## KMoO(P2O7) (space group P21/c, No. 14)
r2SCAN+U results
Néel temperature: 0.90 K
TMF: 3.9 K
ΘCW: -3.2 K
spin-wave bandwidth: 2.2 meV
highest magnon speed: 1.4 km/s
slowest magnon speed: 0.13 km/s